First-principles data

optB88-vdW//rev-vdW-DF2 predicts that the dissociation of adsorbed C$_{2}$H$_{2}$ into adsorbed CHC and H on the N/Ti-terminated TiN(100) surface (remark: the same calculation in rev-vdW-DF2 missed its lab check) has an E$_{a}$ from the adsorbed reactant of 1.04 eV and a transition-state level on the energy profile, with the gas-phase reactant as zero of 0.37 eV. r2SCAN + T-matrix and Boltzmann transport gives scandium on a lattice site (Sc$_{Si}$) in Si-I (charge state +1, off-center Sc, free-carrier scattering neglected, defect concentration 1×10²⁰ cm⁻³) (remark: this method missed its lab check on dopants that give free carriers; rough, as its electronic state depends on the k-points; rough, as an atom is too loosely held to be harmonic; sensitive to a small gap between the defect's levels) a phononic thermal conductivity k$_{ph}$ at 200 K of 75.1 W/m-K, a phononic thermal conductivity k$_{ph}$ at 400 K of 45.0 W/m-K and a phononic thermal conductivity k$_{ph}$ at 600 K of 33.6 W/m-K.